Computed values

| Compound | Symmetry | Case | Theory | Remark | Result |
|---|---|---|---|---|---|
| 5-atom Ti nucleus on a substrate-free MoS2 monolayer with one S vacancy for every 16 top S sites | - | most stable structure located, not reacted with the substrate | r²SCAN+rVV10 | this method missed its lab check; rests on an intact structure that is metastable against reacting with the surface; the flat form isn't level | energy per atom above the bulk-metal reference 1.02 eV; binding energy per atom relative to free atoms (positive = bound) 3.86 eV |
| amorphous Ga-Zn mixed oxide with a molar Ga-to-Zn ratio of 2:1 | - | O atom (bonded to 1 Ga and 2 Zn; to 2 Ga and 2 Zn without the defect; 2.51 Å from the defect) at an O vacancy holding one H (charge -1; as H on metal; the missing O was bonded to 2 Ga and 2 Zn; nearest metals Ga at 1.1 Å, Ga at 1.7 Å, Zn at 2.5 Å, Ga at 3.2 Å and Zn at 3.4 Å) | HSE06 on r²SCAN geometries | such values missed their lab check; a learned potential made the glass; metals trap two of the electrons, and in HSE06 such forms are almost never as stable as charge +1; includes a lasting rearrangement of the glass | ¹⁷O QCC (C_Q) 4.56 MHz |
| isolated system of one neutral carbon atom and one neutral rhodium atom | - | lowest-lying state found, unrestricted orbitals | scalar-relativistic r²SCAN | - | net number of unpaired electrons at 0.15 Å 3; net number of unpaired electrons at 0.2 Å 1; net number of unpaired electrons at 0.25 Å 1; net number of unpaired electrons at 0.3 Å 1; net number of unpaired electrons at 0.35 Å 1; net number of unpaired electrons at 0.4 Å 1 |
| diamond cubic Si | Fd-3m | interstitial N, net spin 0 μB at charge +1 and 1 μB at charge 0 | r2SCAN | such values missed their lab check | lattice relaxation energy in charge state +1, starting from the relaxed structure of charge state 0 0.14 eV; Huang–Rhys factor in charge state +1, starting from the geometry of charge state 0 7.5; ħω_eff, charge state q = +1, along the +1/0 configuration coordinate 19 meV; lattice relaxation energy in charge state 0, starting from the relaxed structure of charge state +1 0.09 eV; Huang–Rhys factor in charge state 0, starting from the geometry of charge state +1 4.0; ħω_eff, charge state q = 0, along the +1/0 configuration coordinate 23 meV |
| α-cristobalite SiO2(101) with 4.9 single silanols per nm² | - | reaction O-WF5* + H2O2 → O-WF4(OOH)* + HF (co-reactant's ligand exchange; following O-H* + WF6 → O-WF5* + HF; the grafted W is bonded to one O of the surface), 1.63 nm² cell | RPBE//r²SCAN+rVV10 | r2SCAN+rVV10 missed its lab check on barriers; a lower path may exist | transition-state energy relative to the adsorbed state 1.33 eV; transition-state energy relative to the separated reactants 1.00 eV; reverse barrier from the adsorbed products 0.08 eV; overall kinetic barrier for reaction and desorption (largest cumulative climb between any state and a later one) 1.33 eV |
| isolated system of one neutral iodine atom and one neutral iridium atom | - | lowest-lying state found, central collision (b = 0), energy in the centre-of-mass frame | scalar-relativistic Hartree-Fock | not checked against measurements; lacks spin-orbit coupling, which matters here | closest-approach distance at 1 eV 2.074 Å; closest-approach distance at 3 eV 1.996 Å; closest-approach distance at 10 eV 1.790 Å; closest-approach distance at 30 eV 1.556 Å; closest-approach distance at 100 eV 1.281 Å |
| CH3OH(ads) → CH3O(ads) + H(ads) on NiSi(111) with mixed Ni/Si termination | - | - | rev-vdW-DF2 | not checked against measurements | reaction energy with each species adsorbed separately -1.31 eV |
| wurtzite GaN | P63mc | Ca on Ga's site next to P on N's site, charge +1, C1 symmetry, local vibrational mode: the 2nd highest of 3, in a phonon gap | HSE06 at r²SCAN's lattice | its lab check passed, but had no case like this | harmonic frequency 464 cm-1 |
| the gas-phase abstraction Zn(C2H5)2 + Cl → Zn(C2H4)(C2H5) + HCl | - | - | ωB97X-D3(BJ) | - | entropy of reaction at 298 K and 1 bar 24.3 J/(mol K); zero-point vibrational energy contribution to the heat of reaction -19.6 kJ mol⁻¹ |
| a free-standing (001) film of 6 cation layers cut from polar orthorhombic (Pca21) ZrO2 | - | polar axis c, with 1 HF taken up on each face per 27 Å² cell, faces named by its polarization as cut | r²SCAN+rVV10 | not checked against measurements; the film left that phase as it relaxed, and what it became depends on the search | mean cation q_Bader (cation layer 1 from the +P face) 2.68 e; mean cation q_Bader (cation layer 2 from the +P face) 2.67 e; mean cation q_Bader (cation layer 3 from the +P face) 2.68 e; mean cation q_Bader (cation layer 4 from the +P face) 2.68 e; mean cation q_Bader (cation layer 5 from the +P face) 2.68 e; mean cation q_Bader (cation layer 6 from the +P face) 2.67 e |
| isolated Zn atom on a suspended pristine GaS monolayer | - | - | r²SCAN+rVV10 | this method missed its lab check | Eb at the lowest-energy site, relative to the free atom (positive = bound) 0.12 eV; ΔETS for atom permeation, referenced to the gas-phase atom 1.68 eV; energy at the most stable site relative to bulk Zn 1.57 eV; E_f of the penetration transition state (μ_Zn = bulk Zn) 3.37 eV |
| β-Si3N4(0001) with 6.0 × 10¹⁴ OH/cm² and 6.0 × 10¹⁴ NH/cm² | - | etch step (*N)SiF3 + H2O(g) → *NH + SiF3(OH)(g) (H2O breaking the last Si-N back bond; once the site has reacted with 2 HF), simulation box with 1.50 nm² in-plane area | HSE06-D3(BJ)//r²SCAN+rVV10 with a CCSD(T) cluster correction | not checked against measurements; the surface is metastable, as it has a lower form | reactant adsorption energy (negative if bound) -0.55 eV; overall reaction energy (isolated reactants to isolated products) -0.36 eV; energy of the adsorbed products relative to the separated reactants -1.09 eV; desorption energy of the gas-phase product 0.73 eV |
| V_N near the Al2O3/Al0.25Ga0.75N(0001) interface | - | 1.5 Å from interface 1 toward the Al0.25Ga0.75N bulk, Ga-polar Al0.25Ga0.75N(0001) in contact with Al2O3, site with 1 Al, 3 Ga nearest neighbours | HISS | one site in one model; the defect moves or rebonds away from this site; the same calculation in HSE06 missed its lab check | trap energy ET − EV for the +1/-1 transition, with respect to the Al0.25Ga0.75N valence band 4.33 eV |
| gas-phase reaction Hf(CH3O)(MeCp)2(CH3) + SiH3OH → Hf(OSiH3)(CH3O)(MeCp)2 + CH4 | - | second reactant: a molecular model of a lone silanol, in its smallest model; surface modeled: silica | ωB97M-V//ωB97X-D3(BJ) | not checked against measurements | Δ‡H at 298 K (singlet PES, referenced to separated reactants) 24.6 kJ mol⁻¹ |
| MgF2(110) | - | reaction Mg* + 2 F* + HNMe2(g) → Mg vacancy + MgF(NMe2)(g) + HF(g) at a top Mg atom (originally bonded to 5 F), 1.58 nm² cell | ωB97M-V//r²SCAN+rVV10 | r2SCAN+rVV10 missed its lab check on which materials etch | overall reaction energy per atom removed 7.38 eV |
| the reaction IrCl(CO)3(g) + 1/2 SiH(CH3)3(g) → Ir(s) + 1/2 SiCl(CH3)3(g) + 3 CO(g) + 1/2 HCl(g) | - | - | RPBE//rev-vdW-DF2 | this method missed its lab check, putting depositions too far uphill | ZPE-uncorrected reaction energy (electronic energies only) 1.59 eV; ΔrG at 200 °C, pi = 1 bar for every gas -0.16 eV; ΔrG at 300 °C, pi = 1 bar for every gas -0.49 eV; ΔrG at 400 °C, pi = 1 bar for every gas -0.81 eV |
| HF2⁻-induced splitting of the Si–Si linkage in Si(OH)3-SiH3 (a molecular model of silicon) in water with NH4⁺ present | - | microsolvated by 3 additional H2O, c(preassociated etchant) = 1 mol/L, associative path | ωB97M-V/SMD//B3LYP-D4 | this method missed its lab check | E_elec(RC) rel. to isolated reactants -51.0 kJ mol⁻¹; TS1 electronic energy relative to the free reactants (Si-F bond forms) -21.1 kJ mol⁻¹; electronic energy of adduct IM1 with respect to the separated reactants -32.1 kJ mol⁻¹; electronic energy at the second saddle point (breaking Si···Si bond) with the separated reactants taken as zero 2.2 kJ mol⁻¹; electronic energy of the second intermediate (bond cleaved, new group on the central atom) relative to the separated reactants -16.3 kJ mol⁻¹; electronic energy of the third transition state relative to the separated reactants (Si-F forms and H transfer) 14.0 kJ/mol |
| gas-phase reaction HfCpCl3 + Si(OH)(NH2)3 → Hf(OSi(NH2)3)CpCl2 + HCl | - | second reactant: a molecular model of a silanol on nitride; surface modeled: silicon nitride | ωB97X-D3(BJ) | - | bond length r(Hf–Cl) (reactant 1, reacting bond) 2.35 Å; MBO of the reacting Hf–Cl bond in reactant 1 1.10; q(Hf) (Hirshfeld, reactant 1) 0.56 e; bond distance d(H–O) (reactant 2, reacting bond) 0.96 Å; Mayer bond order of the reacting H-O bond in the second reactant 0.94 |
| outward diffusion of B at the Al/Ni-terminated NiAl(110) surface | - | 1.4 B atoms/nm², from its most stable site up to 2.15 Å deep to that on the surface | BEEF-vdW + harmonic transition-state theory on rescaled rev-vdW-DF2 geometries and vibrations | not checked against measurements | log₁₀ k (T = 200 °C, k in s⁻¹) 11.7; log₁₀ k (T = 300 °C, k in s⁻¹) 12.0; log₁₀ k (T = 400 °C, k in s⁻¹) 12.1 |
| near-interfacial H_i defect in an a-HfO2/a-In3GaZn2O8 stack | - | distance to interface 2 = 7.0 Å, in a-In3GaZn2O8, CN(O) = 1 at q = +1, CN(In) = 2 at q = -1 | HSE06 | one site in one model | total spin magnetisation in charge state +1 0.00 Bohr magnetons; d_min of the H atom (bond to O, q = +1) 0.974 Å; intrinsic atomic orbital (IAO) partial charge of H in charge state +1 0.38 e |
| Ag interstitial in a-WN | - | relaxation started from the biggest holes in the network, averaged over sites | RPBE on r²SCAN geometries | the same calculation in r2SCAN missed its lab check; a learned potential made the glass; the glass settled further at some sites; a lower path may be missing; other atoms move most in some hops; single hops understate the barrier to diffusion | minimum single-hop barrier 1.53 eV; transition-state solution energy for the easiest hop, relative to bulk silver 3.59 eV |
| dipolar dissociation (DD) channel e⁻ + CrO2Cl → O⁻ + [CrOCl]⁺ + e⁻ (gas phase) | - | - | PBE0-D3(BJ)//ωB97X-D3(BJ) | not checked against measurements; a ground state's spin is unsure | thermochemical reaction threshold ΔE(0 K) 12.12 eV |
| amorphous In-Ga-Zn oxide (In:Ga:Zn = 2:1:2) | - | O atom (neighbours Zn at 2.10 Å (which has 6 O), In at 2.11 Å (6 O), In at 2.20 Å (5 O), In at 2.28 Å (6 O)), defect-free, quenched sample 4, 1 eV broadening, energy scale calibrated to ZnO's measured peak | r²SCAN with half a core hole | such values missed their lab check; a learned potential made the glass | rising-edge energy at 0.25 Mb in the O K-edge absorption spectrum 531.17 eV; E_centroid (O K-edge XAS, 528–548 eV) 538.34 eV; oxygen K-edge absorption peak energy (1st of 5 peaks) 532.7 eV; E_peak (O K-edge XAS, 2nd of 5 peaks) 535.0 eV; photon energy at the 3rd of 5 O K-edge absorption maxima 537.1 eV; O K-edge XAS peak position (4th of 5 peaks) 539.3 eV |
| polar orthorhombic (Pca21) Hf0.5Zr0.5O2 with La on 6.25% of the cation sites and compensating vacancies on 1.56% of the O sites | - | stress-free, one quasi-random Hf15Zr15La2O63 cell, uniform polarization reversal with the polar and spacer layers swapping roles | r²SCAN+rVV10 | not checked against measurements | switching barrier Eb 53.3 meV per formula unit; energy of the polarization-reversed state with respect to the starting state, for a fixed dopant arrangement 29.6 meV per formula unit; Ps = ΔP/2 along the c axis 46.2 μC/cm² |
| GaN (P63mc) with Zn on 2.78% of the Ga sites (1.2×10²¹ cm⁻³) | - | periodic array of neutral dopants, at the undoped r2SCAN lattice, no spin-orbit coupling | LAK on r²SCAN geometries | not checked against measurements | E_VBM − EF 0.120 eV; height of the conduction-band minimum (CBM) above the Fermi energy 2.735 eV |
| the gas-phase dissociative ionization e⁻ + SiCl3(NH3) → SiCl2(NH3) + Cl⁺ + 2 e⁻ | - | - | B2GP-PLYP-D3(BJ)//ωB97X-D3(BJ) | not checked against measurements | thermochemical reaction threshold ΔE(0 K) 15.15 eV |
| GaP | No. 216 | full screw dislocation, Burgers vector 1/2⟨110⟩, line along ⟨110⟩, core structure: shuffle set, in the middle of a six-membered ring, dipole array with cores 19 Å apart | r2SCAN | not checked against measurements | core energy for a core radius of one Burgers vector 0.520 eV/Å; total dislocation energy per unit length, core plus elastic 0.955 eV/Å; pre-logarithmic factor of the dislocation elastic energy 0.403 eV/Å; volume change per unit length of dislocation 1.1 Å³/Å |
| t-PbTiO3, 180° domain wall, (110) wall plane | - | with a and b clamped to SrTiO3 | PBEsol | not checked against measurements | wall energy 147.1 mJ/m²; areal energy barrier for rigid domain-wall motion by one step 55.4 mJ/m²; polarization change across the domain wall 179.2 μC/cm² |
| dissociative electron attachment to gas-phase AuCl(PH3) yielding Cl⁻ and Au(PH3) | - | - | CCSD(T)//ωB97X-D3(BJ) | not checked against measurements | thermochemical reaction threshold ΔE(0 K) 0.90 eV |
| single Mo adatom on 1 ML pseudomorphic Au/Ru(0001) | - | - | r²SCAN+rVV10 | not checked against measurements; the added element's arrangement is assumed | lowest hopping diffusion barrier 0.034 eV |
| gadolinium replacing hafnium paired with a vacancy of oxygen at the 180-degree domain wall on (010) in polar orthorhombic (Pca21) Hf0.5Zr0.5O2 | - | unchanged tetragonal pattern, no offset of the polar layers, alternating (001) cation layers, defect complex of charge +1 at (0, 0, 0) and (0.25, -0.25, 0.25) in the nonpolar parent's unit cell, 3-coordinated O site, one complex per 53 Å² of domain wall | r²SCAN on r²SCAN+rVV10 geometries | not checked against measurements; uncorrected for its images' field, which can attract the wall | abs(ΔE) between the two domains 0.073 eV |
| BN | No. 216 | Al substituting for B at the (111) coherent twin boundary, ortho-twin, in the 0 charge state | r2SCAN | not checked against measurements | ΔE_seg (site adjacent to the fault plane, nearest position, negative = segregation favored) -0.109 eV; segregation energy at the lowest-energy site near the fault (negative = bound) -0.214 eV; Δγ per 1% of sites (dilute random solution estimate) -5.7 mJ/m² |